Formula	Space group	Functional	Mean atomic volume [Å³/atom]
LiHg2TlSe2S2	C2	HISS	26